Simulation summary

DD-PBE0 gives interstitial oxygen in amorphous indium gallium zinc oxide (In:Ga:Zn = 2:3:1) (at a site where it rests at charge 0 as a peroxide ion, with O bonded to Ga at 2.06 Å, Ga at 2.24 Å, In at 2.28 Å, and O bonded to In at 2.19 Å, In at 2.45 Å, Fermi level at the conduction band minimum, against ½O2) (remark: a learned potential made the glass; not checked against measurements, and a related check on crystals missed; a single hole may be bound too weakly; one site in one model) a defect formation energy, q = -1 of -0.47 eV.
optB88-vdW//rev-vdW-DF2 predicts that CHNC on δ-Ni2Si(100), Ni-terminated, in the b < a < c axis setting (remark: the same calculation in rev-vdW-DF2 missed its lab check) has a formation energy taking CH4(g), NH3(g) and H2(g) as reference states of 4.01 eV.
r2SCAN+rVV10//rev-vdW-DF2 gives CH3CCHCCH2 adsorbed on Al/Ni-terminated NiAl(110) (remark: the same calculation in rev-vdW-DF2 missed its lab check) an energy of formation from CH4(g) and H2(g) of 5.79 eV.
rev-vdW-DF2 gives OH on the (111) surface of rhodium precovered with 6.0 CH3C species per nm² (lateral cell area: 1.01 nm²) (remark: this method missed its lab check on clean surfaces) an energy of formation from H2O(g) and H2(g) of 0.17 eV and an E_ads − E_ads(clean surface), positive if weaker of 0.19 eV.
HISS predicts that V_O near the a-HfO2/a-In2O3 interface (distance to interface 2 = 0.7 Å, in a-HfO2, neighbors 2 × Hf, 2 × In, EF − E_VBM(a-In2O3) = 0, μ from the O2 molecule) (remark: one site in one model; a nearby site is lower; a lower state of another sort isn't counted; not converged with the cell's size; a lower structure may be missing; not checked against measurements) has a formation energy (q = +2) of -2.43 eV.
HISS predicts that the O-site F dopant in a-In2O3 (O site initially coordinated by four In (2.17, 2.18, 2.29, 2.37 Å), Fermi level at the CBM, chemical potentials from ½F2 and ½O2) (remark: a learned potential made the glass; not checked against measurements; one site in one model) has a defect formation energy, q = +1 of -2.04 eV and a defect formation energy, q = -1 of 0.57 eV.
rev-vdW-DF2 gives CHCHCHCCH adsorbed on the Si-terminated CoSi2(111) surface (remark: this method missed its lab check) an energy of formation from CH4(g) and H2(g) of 5.45 eV.
optB88-vdW//rev-vdW-DF2 gives NHN adsorbed on Cu(111) (remark: the same calculation in rev-vdW-DF2 missed its lab check) an energy of formation from NH3(g) and H2(g) of 2.78 eV.
HSE predicts that a single N2 molecule in an interstitial position in amorphous 1:1 In-Zn oxide (at a site beside a void where it rests at charge 0 as an N2 molecule, with N bonded to Zn at 2.36 Å, and N bonded to Zn at 2.37 Å, Fermi level at the conduction band minimum, against N2 gas) (remark: a learned potential made the glass; not checked against measurements; without dispersion; one site in one model) has a defect formation energy, q = 0 of 2.21 eV.
DD-PBE0 gives N on O's site in amorphous In-Zn oxide (In:Zn = 2:1) (at an O site originally bonded to In at 2.10 Å, In at 2.18 Å, In at 2.26 Å, In at 2.26 Å, Fermi level at the conduction band minimum, against ½N2 and ½O2) (remark: a learned potential made the glass; not checked against measurements, and a related check on crystals missed; a single hole may be bound too weakly; one site in one model) a defect formation energy, q = 0 of 4.91 eV.
DD-PBE0 gives O_i in a-InGaZnO4 (at a site where it rests at charge 0 as a peroxide ion, with O bonded to Ga at 1.98 Å, Zn at 2.23 Å, In at 2.25 Å, and O bonded to Ga at 1.97 Å, Zn at 2.43 Å, Fermi level at the conduction band minimum, against ½O2) (remark: a learned potential made the glass; not checked against measurements, and a related check on crystals missed; one site in one model) a defect formation energy, q = 0 of 1.21 eV and a defect formation energy, q = -2 of -2.30 eV.
optB88-vdW//rev-vdW-DF2 gives Al(EtCp)Cl adsorbed on Al/Co-terminated CoAl(110) (remark: the same calculation in rev-vdW-DF2 missed its lab check) a formation energy referenced to solid Al and gas-phase CH4, HCl and H2 of 2.89 eV.
r²SCAN predicts that chlorine incorporated in place of oxygen in an amorphous In-Zn-O network (In-to-Zn ratio of 1 to 2) (O site with bond lengths of 1.95, 2.03 Å (O–Zn) and 2.12, 2.51 Å (O–In) before defect formation, εF at the CBM, μ = ½E(Cl2) and ½E(O2)) (remark: a learned potential made the glass; not checked against measurements; one site in one model) has a defect formation energy, q = +1 of 0.37 eV.
rev-vdW-DF2 gives NH2NH adsorbed on Mo/N-terminated β-Mo2N(001) (remark: this method missed its lab check) an energy of formation from NH3(g) and H2(g) of -0.10 eV.
rev-vdW-DF2 predicts that CHNH adsorbed on the Ni(111) surface (remark: this method missed its lab check) has a formation energy taking CH4(g), NH3(g) and H2(g) as reference states of 1.21 eV.
rev-vdW-DF2 gives AlO adsorbed on the Mo(321) surface (remark: this method missed its lab check) an E_form (ref. Al(s), H2O(g), H2(g)) of -3.24 eV.